First-principles data

[DFT (PBE)] TaVSiGe [Pmm2] (remark: doubtful: it includes the strain energy of another functional's geometry): ΔE_f = -0.20 eV per atom
[MACE-MPA-0 (machine-learned potential)] PbCaZr2O6 [P4/mmm] (remark: without LO-TO splitting): highest-frequency Γ mode without LO–TO splitting = 784 1/cm
[r2SCAN meta-GGA] ZrSe2, freestanding sheet: E_vac − E_VBM = 6.02 eV
[DFT (PBE)] TaGe [P63/mmc]: ρ = 9.481 g/cm³, average nearest-neighbor distance = 2.560 Å, lattice constant a = 4.476 Å, lattice constant c = 5.119 Å, average of the 4 shortest interatomic distances from the Ta site = 2.572 Å
[DFT (PBE)] InGaBi2Se6 [No. 187]: ΔE_f = -0.31 eV per atom
[revPBE] SnIn3Ag3Sb [No. 6]: electronic density of states near the Fermi level (within about 0.2 eV) = 0.375 states/eV per atom
[PET-MAD-S 1.6 (machine-learned potential)] CoNiSi4 [P4/mmm], +1% biaxial strain in the (001) plane (remark: without LO-TO splitting): highest-frequency Γ mode without LO–TO splitting = 420 1/cm
[DFT (PBE)] half-Heusler CoZrAs: mean atomic volume = 16.6 Å^3/atom
[DFT (PBEsol)] GaP, in the GaAs lattice: theoretical energy band gap = 0.52 eV; vs measured: unstrained GaP (cubic, F-43m): band gap = 2.26 eV (300 K)
[AM05] CdTe: direction-averaged hole mass m_h (harmonic mean) = 0.145 m0; vs measured: hole mass = 0.72 m_e
[DFT (PBE)] NiPtRu2 [No. 99], (001) plane strained biaxially by -2.4%: mean atomic volume = 13.2 Å^3/atom
[PET-MAD-S 1.6 (machine-learned potential)] SrNa2SiS4 [No. 121]: mean atomic volume = 23.4 Å^3/atom